Calculated properties

## Pd5Au2O8 (palladium gold oxide) (P2_1/c, monoclinic), (010) surface
PBEsol results
work function: 5.86 eV

## LiSrSb (lithium strontium antimonide) (Pnma, orthorhombic), (013) surface
r2SCAN+rVV10 results
surface energy: 0.79 J/m2

## Zr3GeO8 (I-42m, tetragonal)
PBE0 results
band gap by PBE0: 6.49 eV

## Na6Cu3ZrTi2O12 (C2/m)
r2SCAN results
remark: without LO-TO splitting
top optical phonon: 651 cm-1

## NaSi3As3 (Cmc2_1, orthorhombic), bands: hse06, direction: fastest, kelvin: 300, field: 100, length: 50
ensemble Monte Carlo (on r2SCAN's valleys corrected by HSE06) results
remark: with couplings borrowed from higher states
maximum drift velocity of electrons: 0.88 10⁷ cm/s
field at which electrons reach 90% of their maximum velocity: 85 kV/cm
fall of the electrons' velocity between the field of its maximum and twice that field: 8 %
drift velocity of electrons at 100 kV/cm: 0.85 10⁷ cm/s
mean energy of electrons at 100 kV/cm: 0.140 eV
mean velocity of electrons over their first 50 nm at 100 kV/cm: 0.88 10⁷ cm/s

## AgAl2SbTe2 (I-4m2, tetragonal), carriers: holes
PBEsol, with HSE06's band energies results
hole mobility from full matrix elements, along the best axis: 490 cm²/(V s)
hole mobility in the basal plane, where the crystal is tetragonal, trigonal or hexagonal: 490 cm²/(V s)
hole mobility along c, where the crystal is tetragonal, trigonal or hexagonal: 310 cm²/(V s)
weighted hole mobility, the mobility times the density-of-states mass to the power 3/2: 87 cm²/(V s)
momentum relaxation time of holes: 110 fs
size of the Seebeck coefficient with 10¹⁸ holes per cm³, by that model: 330 μV/K

## Cd8Te7Se (F-43m)
r2SCAN+rVV10 results
bulk modulus: 44 GPa

## BaCu6O4 (Pbcn)
r2SCAN+U results
density: 5.70 g/cm³

## ZnAl2Se3 (P3m1)
r2SCAN with independent particles and HSE06's gap, at long wavelengths results
long-wave birefringence by independent particles: 0.113
long-wave refractive index by independent particles: 2.58

## InTe (indium telluride) (P6_3/mmc, hexagonal), carriers: holes
full matrix elements in PBEsol, on HSE06's bands results
hole mobility from full matrix elements: 190 cm²/(V s)

## Zr4Ti5As2 (Pbam)
LDA results
shear modulus: 60 GPa
Young's modulus: 157 GPa

## LaGaN2 (lanthanum gallium nitride) (I-42d, tetragonal)
r2SCAN results
static permittivity: 28.3